DFT results

## rhombohedral Fe₉ScW₂ (R3̄m, #166), neutral vacancy on the W sublattice (V_{W}), relative to the pure elements, supercell of 36 atoms
r2SCAN meta-GGA results
remark: doubtful
defect formation enthalpy ΔHf: 3.06 eV

## orthorhombic Ag₄AlZn₂ (Cmmm, #65), neutral native Ag interstitial (Agᵢ), relative to the pure elements, supercell of 28 atoms
DFT-LDA results
remark: doubtful: it includes the strain energy of another functional's geometry
defect formation enthalpy ΔHf: -0.60 eV